Calculated properties

Compound, System, Functional, Result
gaseous ZrCpMe3⁻, "doublet, anion of: (cyclopentadienyl)trimethylzirconium", ωB97X-D3(BJ), zero-point vibrational energy (ZPVE) 5.029 eV
gaseous CHFI2⁻, "doublet, anion of: fluorodiiodomethane", ωB97X-D3(BJ), zero-point vibrational energy (ZPVE) 0.462 eV; harmonic wavenumber of the lowest-frequency vibration 38 1/cm; maximum harmonic wavenumber ν̃_max 3136 1/cm